First-principles data

HSE06 on r2SCAN+rVV10 geometries predicts that the (10-10)-oriented 180° domain wall in ZnO with the wurtzite structure (IDB* model of the zigzag inversion domain boundary, ε11 = ε22 = -2% (3 = polar axis)) (remark: not checked against measurements) has a domain wall energy per unit area of 160.5 mJ/m² and a Peierls barrier of the domain wall per unit area of 297.4 mJ/m².

HSE06 on r2SCAN geometries gives an In atom (bonded to 4 O; 2.87 Å from the defect) at interstitial H (charge -1; as H on metal; nearest metals Zn at 1.7 Å, In at 1.9 Å, Zn at 2.9 Å, In at 2.9 Å and In at 3.4 Å) in amorphous InGaZnO4 of low density (5.53 g/cm³) (remark: such values missed their lab check, which had only other elements; a learned potential made the glass; usually not the lowest form at this charge) a ¹¹⁵In nuclear quadrupole coupling constant (C_Q) of -160 MHz.

r2SCAN+rVV10 gives the etch step (*Ge)2SiF2 + F(g) → (*Ge)SiF3 + *Ge• (F• breaking the Si-Ge back bond, from the Si side; once the site has reacted with 1 F2; Ge in place of two of the site's Si neighbours) on Si(100)-(2×1), with one F on each dimer atom (1.18 nm² cell) (remark: the path was followed in a higher electronic state) a zero-point contribution to the reaction energy, referenced to the separated reactants and taken to the product of 0.07 eV.

PBE0-D3(BJ)//ωB97X-D3(BJ) predicts that the gas-phase dissociative electron attachment e⁻ + Mo(NtBu)2(NMe2) → Mo(NtBu)2⁻ + NMe2 (remark: not checked against measurements) has a thermodynamic threshold (T = 0 K) of 2.23 eV.